- outward H migration at the Si-terminated MoSi2(10-11) surface (hexagonal phase), least strongly bound atom of the H adlayer (9.8 nm⁻², 7 per cell), from its lowest-energy site within 2.15 Å below the surface to its lowest-energy adsorption site, other adatoms remaining on the surface: RPBE on rescaled rev-vdW-DF2 geometries (remark: not checked against measurements) overall barrier (without zero-point energy) 0.16 eV
- HfF4 (100), ligand transfer F* + AlCl(CH3)2 → CH3* + AlFCl(CH3), which hands CH3 to a top Hf atom (originally bonded to 6 F; already with 2 CH3 in place of as many F), lateral cell area of 1.52 nm²: ωB97M-V//r²SCAN+rVV10 (remark: r2SCAN+rVV10 missed its lab check on barriers; a lower path may exist; other bonds change too; the barrier may be largely the molecule's release from another site; the product has a lower form) overall barrier (largest rise from any state to a later one, desorption included) 3.27 eV
- dried amorphous SiO2, with strained, exposed Si and 1.4 free OH per nm², reaction O-H* + Si2Cl6 → O-Si(SiCl3)Cl2* + HCl (first ligand exchange; SiCl3 = trichlorosilyl), periodic cell with a 1.45 nm² cross section: HSE06-D3(BJ)//r²SCAN+rVV10 with a CCSD(T) cluster correction (remark: r2SCAN+rVV10 missed its lab check on barriers; includes a rearrangement after desorption; may bind too strongly, as part of the slab is held; one patch of a glass that a learned potential made) overall barrier (largest rise from any state to a later one, desorption included) 1.06 eV
- inward migration of Cl at Si-terminated C49-TiSi2(021), axes a < c < b, 1.2 Cl atoms/nm², from its most stable site on the surface to that up to 2.37 Å deep: BEEF-vdW on rescaled rev-vdW-DF2 geometries (remark: not checked against measurements; the real surface would probably be partly covered by its own adatoms; the saddle leads to a state with a displaced host atom) overall barrier (without zero-point energy) 6.89 eV
- fivefold site of GaF3(01-12), ligand transfer F* + SiCl3(CH3) → Cl* + SiFCl2(CH3), which hands Cl to a top Ga atom (originally bonded to 5 F), lateral cell area of 2.01 nm²: HSE06-D3(BJ)//r²SCAN+rVV10 (remark: r2SCAN+rVV10 missed its lab check on barriers; a more strongly bound state lies off this path; the ligand ends on another atom) overall barrier (largest rise from any state to a later one, desorption included) 0.52 eV
- C out-diffusion at the Si/Ti-terminated Ti5Si3(0001) surface, 2.1 × 10¹⁴ C atoms/cm², migration from the most favorable site 2.15–4.3 Å deep to the most favorable one no deeper than 2.15 Å: rev-vdW-DF2 (remark: not checked against measurements) overall barrier (without zero-point energy) 3.39 eV, zero-point correction to the barrier -0.02 eV, rate prefactor (300 °C) 8.2e+12 s⁻¹
- inward diffusion of N at the Mo(100) surface, 1.3 N atoms/nm², from its most stable site up to 2.15 Å deep to that 2.15 to 4.3 Å deep: RPBE on rescaled rev-vdW-DF2 geometries (remark: the same calculation in rev-vdW-DF2 missed its lab check; run without spin, though it may be magnetic) overall barrier (without zero-point energy) 1.40 eV
- fluorinated β-Ga2O3(010), θ(F) = 11.6 nm⁻², ligand transfer F* + Al(CH3)3 → CH3* + AlF(CH3)2, which hands CH3 to a top Ga atom (originally bonded to 3 F and 2 O), lateral cell area of 1.37 nm²: r²SCAN+rVV10 (remark: this method missed its lab check on barriers; a bond has opened before the start, over an unknown barrier; a more strongly bound state lies off this path; the saddle may be that of another motion; the surface is metastable, as it has a lower form) overall barrier (largest rise from any state to a later one, desorption included) 1.81 eV
- hydroxylated HfO2(-111) (monoclinic) with 2.3 terminal OH, 2.3 bridging OH and 2.3 H2O per square nanometre, reaction O-H* + Ti(OiPr)4 → O-Ti(OiPr)3* + iPrOH (first ligand exchange), 1.31 nm² slab cell: ωB97M-V//r²SCAN+rVV10 (remark: r2SCAN+rVV10 missed its lab check on barriers; a higher saddle may lie on the way; includes a rearrangement after desorption) overall barrier (largest rise from any state to a later one, desorption included) 0.76 eV
- inward hopping of P at the Rh (111) facet, 1.8 P·nm⁻², most stable surface site → most stable 2.15–4.3 Å subsurface site: RPBE on rescaled rev-vdW-DF2 geometries (remark: not checked against measurements; the saddle leads to a state with a displaced host atom) overall barrier (without zero-point energy) 3.31 eV
- otherwise H-terminated GaN(000-1), reaction C2H5* + H* → C2H6(g) (recombinative desorption) at two neighbouring top atoms (N-C2H5 and N-H), 75% H coverage of the top-layer atoms, lateral cell area 1.05 nm²: r²SCAN+rVV10 (remark: this method missed its lab check on barriers; a spin crossing wasn't calculated) overall barrier (largest rise from any state to a later one, desorption included) 3.83 eV
- LaCl3 (10-10), ligand transfer Cl* + Sn(acac)2 → acac* + SnCl(acac), which hands acac to a top La atom (originally bonded to 8 Cl), lateral cell area of 1.96 nm²: HSE06-D3(BJ)//r²SCAN+rVV10 (remark: r2SCAN+rVV10 missed its lab check on barriers; a more strongly bound state lies off this path) overall barrier (largest rise from any state to a later one, desorption included) 1.02 eV
- hydroxylated m-ZrO2(001) (7.5 bridging OH nm⁻²), reaction O-Hf(NMe2)3* + H2O → O-Hf(NMe2)2(OH)* + HNMe2 (co-reactant's ligand exchange; following O-H* + Hf(NMe2)4 → O-Hf(NMe2)3* + HNMe2; the grafted Hf is bonded to two O and one OH of the surface), 1.07 nm² slab cell: rev-vdW-DF2//r²SCAN+rVV10 (remark: r2SCAN+rVV10 missed its lab check on barriers; the path ends above the lowest product, and the step's own rise may be far lower) overall barrier (largest rise from any state to a later one, desorption included) 0.94 eV
- rutile SnO2(110) fluorinated to a coverage of 9.3 F atoms/nm², ligand transfer F* + TiCl4 → Cl* + TiFCl3, which hands Cl to a top Sn atom (originally bonded to 5 O and 1 F), lateral cell area of 1.29 nm²: rev-vdW-DF2//r²SCAN+rVV10 (remark: r2SCAN+rVV10 missed its lab check on barriers; a higher saddle may lie on the way; a more strongly bound state lies off this path; sensitive to the slab's thickness) overall barrier (largest rise from any state to a later one, desorption included) 0.37 eV
- inward hopping of O at the Ru (10-11) facet, 10.6 oxygen adatoms per square nanometer (7 per cell), all left on the surface but the most weakly bound, which moves from its best surface site to its best buried site no deeper than 2.15 Å: r²SCAN+rVV10 on rescaled rev-vdW-DF2 geometries (remark: not checked against measurements) overall barrier (without zero-point energy) 2.61 eV
- indiffusion of atomic nitrogen at the aluminum/ruthenium-terminated RuAl(110) surface, N coverage 1.3 atoms/nm², from the most stable surface site to the most stable subsurface site up to 2.15 Å deep: RPBE on rescaled rev-vdW-DF2 geometries (remark: not checked against measurements) overall barrier (without zero-point energy) 1.63 eV
- beta-Si3N4 (0001) surface, 6.0 NH2/nm² + 6.0 NH/nm², reaction N-H* + V(NMe2)4 → N-V(NMe2)3* + HNMe2 (first ligand exchange), 1.50 nm² slab cell: HSE06-D3(BJ)//r²SCAN+rVV10 (remark: r2SCAN+rVV10 missed its lab check on barriers; includes a rearrangement after desorption) overall barrier (largest rise from any state to a later one, desorption included) 1.45 eV
- unpassivated GaP(110) surface, etch step (*P)2(*PH)GaCl → the surface without it + GaCl(g) (GaCl leaving; once the site has reacted with 1 HCl), lateral cell area of 1.25 nm²: rev-vdW-DF2//r²SCAN+rVV10 (remark: not checked against measurements; a spin crossing wasn't calculated; it's only for a move to another site; the saddle may be that of another motion) overall barrier (largest rise from any state to a later one, desorption included) 2.69 eV
- ScF3(100) surface at a six-coordinate site, ligand transfer F* + SiCl2(CH3)2 → Cl* + SiFCl(CH3)2, which hands Cl to a top Sc atom (originally bonded to 6 F), lateral cell area of 1.62 nm²: RPBE//r²SCAN+rVV10 (remark: r2SCAN+rVV10 missed its lab check on barriers; a lower path may exist; a more strongly bound state lies off this path; other bonds change too; the barrier may be largely the molecule's release from another site; the saddle covers only part of the step) overall barrier (largest rise from any state to a later one, desorption included) 0.67 eV
- outward migration of N at the γ-TiAl(110) surface with Al termination, indices of the four-atom cell, 1.5 N atoms/nm², from its most stable site up to 2.15 Å deep to that on the surface: BEEF-vdW on rescaled rev-vdW-DF2 geometries (remark: not checked against measurements) overall barrier (without zero-point energy) 1.80 eV
- fluorinated α-Al2O3(0001), with 10.2 F per nm², ligand transfer F* + AlCl(CH3)2 → CH3* + AlFCl(CH3), which hands CH3 to a top Al atom (originally bonded to 2 O and 2 F), 1.37 nm² cell: r²SCAN+rVV10 (remark: this method missed its lab check on barriers; a higher saddle may lie on the way; a more strongly bound state lies off this path; the starting site has a lower form) overall barrier (largest rise from any state to a later one, desorption included) 1.38 eV
- N in-diffusion at Si-terminated ZrSi2(021), axes c < a < b, the most weakly bound atom of an adsorbed layer of 4.9 N atoms/nm² (3 per cell), with the others left on the surface, from its most stable site up to 2.58 Å deep to that 2.58 to 5.16 Å deep: RPBE on rescaled rev-vdW-DF2 geometries (remark: not checked against measurements; a lower route may have been missed) overall barrier (without zero-point energy) 2.34 eV
- outward migration of H at the Si-terminated (011) surface of MnP-type RhSi, b < a < c setting, least strongly bound H of an adlayer of 10.1 nm⁻² (8/cell), others kept on the surface, most stable subsurface site (≤ 2.15 Å deep) → most stable surface site: RPBE on rescaled rev-vdW-DF2 geometries (remark: not checked against measurements) overall barrier (without zero-point energy) 0.12 eV
- Si0.5Ge0.5(100)-(2×1), with one H on each dimer atom, etch step (*Ge)2(*SiH)Ge• + F2(g) → (*Ge)2(*SiH)GeF + F(g) (the dangling bond taking F from F2), 1.22 nm² cell: RPBE//r²SCAN+rVV10 (remark: r2SCAN+rVV10 missed its lab check on barriers; no saddle was found; one random arrangement of the alloy; other bonds change too; semilocal DFT tends to lower or remove radicals' barriers) overall barrier (largest rise from any state to a later one, desorption included) 3.45 eV
- bare IrO2(110), etch step *Ir + *OH + HBr(g) → *Ir-Br + H2O(g) (HBr turning OH into H2O; once the site has reacted with 1 HBr), 1.20 nm² cell: RPBE//r²SCAN+rVV10 (remark: not checked against measurements; a better way to the gas may need less; no saddle was found) overall barrier (largest rise from any state to a later one, desorption included) 1.49 eV
- P in-diffusion at Sc-terminated ScSi(010), axes c < a < b, 1.7 P atoms/nm², from its most stable site on the surface to that 2.15 to 4.3 Å deep: r²SCAN+rVV10 on rescaled rev-vdW-DF2 geometries (remark: not checked against measurements; run without spin, though it may be magnetic; the saddle leads to a state with a displaced host atom) overall barrier (without zero-point energy) 4.03 eV
- outward diffusion of C at the Ni/Si-terminated NiSi(010) surface, axes b < a < c, 1.7 C atoms/nm², from its most stable site up to 2.15 Å deep to that on the surface: BEEF-vdW on rescaled rev-vdW-DF2 geometries (remark: not checked against measurements; a host atom moved far off its site; the saddle leads to a state with a displaced host atom) overall barrier (without zero-point energy) 0.69 eV
- Ge(111), with one H on each top Ge atom, etch step (*Ge)3GeH + F(g) → (*Ge)3Ge• + HF(g) (F• taking H), 1.25 nm² cell: HSE06-D3(BJ)//r²SCAN+rVV10 (remark: this method missed its lab check on barriers; a lower path may exist; a state is metallic, and so sensitive to the k-mesh; its electronic state is in doubt; no saddle was found; semilocal DFT tends to lower or remove radicals' barriers) overall barrier (largest rise from any state to a later one, desorption included) 0.00 eV
- indiffusion of atomic fluorine at the cobalt/silicon-terminated CoSi2(110) surface, adsorbed fluorine at 4.9 atoms per nm² (4 per cell), only the most loosely bound atom below the surface, moving from its most favorable site at most 2.15 Å deep to the most favorable one between 2.15 and 4.3 Å deep: r²SCAN+rVV10 on rescaled rev-vdW-DF2 geometries (remark: not checked against measurements; metastable, as a structure with a displaced host atom lies over 1 eV lower) overall barrier (without zero-point energy) 0.48 eV
- outward diffusion of B at the TiN(100) surface, 1.4 B atoms/nm², from its most stable site up to 2.15 Å deep to that on the surface: rev-vdW-DF2 (remark: not checked against measurements; magnetic, but relaxed without spin; the highest saddle may be that of a move along the surface; the saddle leads to a state with a displaced host atom) overall barrier (without zero-point energy) 0.51 eV, zero-point correction to the barrier -0.04 eV, rate prefactor (300 °C) 9.6e+12 s⁻¹
- inward diffusion of N at the Si-terminated IrSi(011) surface, axes b < a < c, the most weakly bound atom of an adsorbed layer of 5.1 N atoms/nm² (4 per cell), with the others left on the surface, from its most stable site on the surface to that up to 2.15 Å deep: RPBE on rescaled rev-vdW-DF2 geometries (remark: not checked against measurements; the layer reconstructs the surface, and other reconstructions may be lower; metastable, as a structure with two adatoms bonded lies lower; a whole plane shifted sideways, so it may depend on the slab's size; the saddle leads to a state with another adatom moved) overall barrier (without zero-point energy) 2.52 eV
- inward hopping of N at the Cu (110) facet, N coverage 1.8 atoms/nm², from the most stable surface site to the most stable subsurface site up to 2.15 Å deep: r²SCAN+rVV10 on rescaled rev-vdW-DF2 geometries (remark: the same calculation in rev-vdW-DF2 missed its lab check) overall barrier (without zero-point energy) 0.77 eV